DFT results

* Nd₅O₁₀Te₂Cl₃ in C2/m, No. 12: r2SCAN hole mass (along b) 0.81 m_e, hole mass (along a) 14 m_e
* K₂SiO₃ (potassium metasilicate) in Cmce, No. 64: r2SCAN hole mass (along a) 5.8 m_e, hole mass (along b) 38 m_e, hole mass (along c) 49 m_e